Calculated properties

Within transition-state theory on HSE06-D3(BJ)//r²SCAN+rVV10 with a CCSD(T) cluster correction, the reaction O-BF2* + H2O → O-BF(OH)* + HF (co-reactant's ligand exchange; following O-H* + BF3 → O-BF2* + HF; the grafted B is bonded to one O of the surface) on OH-terminated α-cristobalite SiO2(101) with 4.9 OH nm⁻² as single silanols (1.63 nm² cell) (remark: r2SCAN+rVV10 missed its lab check on barriers; the products lie above the transition state) is found to have a log10(k/s⁻¹) from the adsorbed state at 300 °C of 5.5 and a log10(k/s⁻¹) from the adsorbed state at 400 °C of 6.5.